Calculated properties

Task: estimate the GGA-PBEsol result for the (11-20) surface of TbGa2 (P6/mmm) (4.2 Å film).
Answer: workfunction 4.04 eV

Task: estimate the r2SCAN meta-GGA result for K5AuCl4 (C2/m).
Answer: harmonic mean of the directional hole effective masses 2.146 m_0